Compound & Space group & System & Method & Remark & Defect formation enthalpy ΔH$_{f}$ [eV] \\
\hline
tetragonal Zn$_{2}$Rh$_{4}$HfMg & P4/mmm & neutral V$_{Hf}$ center, pure-element reservoirs, 32-atom supercell & LDA & doubtful: it includes the strain energy of another functional's geometry & 6.10 \\
orthorhombic Co$_{4}$Zr$_{3}$Ge$_{2}$Si$_{2}$ & Immm & neutral V$_{Si}$ center, pure-element reservoirs, 33-atom supercell & LDA & doubtful: it includes the strain energy of another functional's geometry & 4.10 \\